First-principles data

crystal & system & theory & total energy with respect to the P63/m structure [meV per atom] \\
\hline
β-N4Si3 & started as P63 & PBE & 0.00 \\